Calculated properties

1. reaction Ru(tmm)(CO)3* → Ru(CH2C(CH)CH2)(CO)3* + H* on Ru(0001) precovered with 7.5 H per nm², 1.59 nm² cell, tmm: trimethylenemethane: optB88-vdW//rev-vdW-DF2 (remark: the same calculation in rev-vdW-DF2 missed its lab check on clean surfaces' barriers; an adsorbed state may be short-lived) activation energy (E_a) relative to the adsorbed reactant state 0.34 eV